Crystal  Symmetry  Case  expt.  Method  Remark  Result
Mo3Rh2Ni  #187  -  -  HSE  -  calculated band gap 0.00 eV
Ga2AlN2As  P3m1  at 4 GPa  -  PET-MAD-S 1.6 (machine-learned potential)  -  lowest zone-centre optic mode frequency (negative when imaginary) 45.65 cm⁻¹
Ba2Ag2SeTeF2  #99  ε_biax = +3% in the (100) plane  -  GGA-PBEsol  without LO-TO splitting  highest phonon wavenumber at q = 0 (without LO–TO splitting) 242 cm⁻¹
Ti4CSb2P  #164  -  -  PET-OMat-S (machine-learned potential)  -  volume per atom 16.5 Å³/atom
ZnPb2Sn2Te5  #44  -  -  r²SCAN  -  density of states N(E) averaged over approximately E_F ± 0.2 eV 0.095 states/eV per atom
Cs3Au3P2  R-3m  +2.25% uniaxial strain along [11-20]  -  r²SCAN  -  lowest zone-centre optic mode frequency (negative when imaginary) 30.49 cm⁻¹
FeB-type HfSi  #62  -  -  HSE  -  density of states N(E) averaged over approximately E_F ± 0.2 eV 0.132 states/eV per atom
Fe2CoIr6  #162  -  -  GGA-PBEsol  -  lowest zone-centre optic mode frequency (negative when imaginary) 90.37 cm⁻¹
CaCdSn2P4  I-4  -  -  GGA-PBEsol  -  elastic-constant Debye temperature T_D 221.4 K
orthorhombic perovskite SrZrO3  #62  -  formation enthalpy -1767.3 kJ/mol (298 K)  r²SCAN  -  formation enthalpy -3.60 eV/atom
TaW2N3  #155  -  -  PET-OMAD-S (machine-learned potential)  -  Voigt–Reuss–Hill shear modulus 157.2 GPa; Hill-averaged Young's modulus 410.3 GPa; Γ-point frequency of the computational cell's topmost phonon branch 526.1 cm⁻¹; mixing enthalpy with respect to P-6m2 WN and P-6m2 TaN -31.38 meV atom⁻¹; ν_VRH 0.305; isotropic aggregate V_P 5.938 km s⁻¹
K4Cu4SeS3  #44  ε_biax = +1.2% in the (010) plane  -  r²SCAN  -  volume per atom 22.5 Å³/atom
WAlO4  C2/m  +2% biaxial strain in the (001) plane  -  GGA-PBEsol  -  calculated smallest direct gap 1.141 eV
ordered W0.5Mo1.5Nb  #123  -  -  PET-OMAD-S (machine-learned potential)  -  Voigt–Reuss–Hill shear modulus 78.71 GPa; Hill-averaged Young's modulus 211.6 GPa; elastic constant C11 372.4 GPa; elastic constant C12 155.3 GPa; elastic constant C13 152.3 GPa; elastic constant C33 368.7 GPa
TaNbGaB  #8  -  -  HSE  -  calculated band gap 0.00 eV
ScAg2Al3  #191  -  -  HSE03  -  density of states N(E) averaged over approximately E_F ± 0.2 eV 0.266 states/eV per atom
Cs2P2SO5  #44  ε_biax = +2% in the (001) plane  -  r²SCAN  doubtful: two programs disagree under PBEsol  c-axis lattice parameter 8.078 Å
wurtzite GaAs  -  ε_biax = -0.5% in the (11-20) plane  unstrained GaAs (F-43m): band gap 1.42 eV (300 K, bulk)  SCAN0  -  calculated smallest direct gap 2.132 eV
TiPS  #129  -  -  SG4  -  density of states N(E) averaged over approximately E_F ± 0.2 eV 0.492 states/eV per atom
ordered Hf0.5Ti0.5B2  #191  (1+1) SL  -  r²SCAN  -  density 8.109 g/cm^3; mean nearest-neighbour (NN) spacing 2.002 Å; cell length a 3.083 Å; c-axis lattice parameter 6.706 Å; average bond length from Ti to its 12 closest atoms 2.388 Å; average bond length from Hf to its 12 closest atoms 2.504 Å
HfSe2  #166  ε_biax = -3% in the (0001) plane  -  r2SCAN+D3(BJ)  -  elastic strain energy 22.87 meV atom⁻¹; direction-averaged in-plane stress σ_ip (positive for tension) -4.921 GPa
Ga2Sc2AlN5  #160  at 3 GPa  -  r2SCAN+D3(BJ)-ATM  -  average ε_∞ 7.836; static refractive index n(0) averaged over directions 2.799
TiAuZn  #99  -  -  PET-OMat-S (machine-learned potential)  -  formation enthalpy -0.29 eV/atom
Nb3Co2Cu  P-3m1  -  -  PET-OMat-S (machine-learned potential)  -  Voigt–Reuss–Hill shear modulus 33.51 GPa; Hill-averaged Young's modulus 94.52 GPa; elastic constant C11 264.0 GPa; elastic constant C12 142.9 GPa; elastic constant C13 125.9 GPa; elastic constant C33 267.0 GPa